Simulation summary

compound & symmetry & case & method & E_vac − EF [eV] & lab value \\
\hline
CrB-type scandium monosilicide(100) surface & - & 7.9 Å slab & DFT-PBEsol & 4.0 & - \\
hcp Ag & P63/mmc & (0001) surface, 14.4 Å film & DFT-PBEsol & 4.6 & Ag (phase not stated): work function = 4.1 eV (adjusted value, contact potential) \\
hcp ruthenium metal(0001) surface & #194 & 8.5 Å slab & DFT-PBE & 5.0 & work function = 5.52 eV (single crystal, (0001) face, photoemission) \\
fluorite-type Al2Cu(110) surface & - & 10.1 Å slab & DFT-PBEsol & 4.6 & - \\